r2SCAN predicts that the OsSi2P4(1 -1 0) surface (space group P1, #1) (remark: may be polar) has an E_surf of 1.3 J/m².
r2SCAN predicts that the L21 Co2MnSi(3 3 1) surface has an E_surf of 2.6 J/m².
r2SCAN+rVV10 predicts that the (10-10) surface of indium telluride In7Te10 (space group R32, #155) (remark: perhaps lowered by a distortion) has an E_surf of 0.4 J/m².
r2SCAN+U gives the strontium iron tungsten oxide Sr9Fe5WO21 (space group C2/m, #12) (remark: the crystal is unstable) a reaction energy for O2 evolution of 1.44 eV per molecule.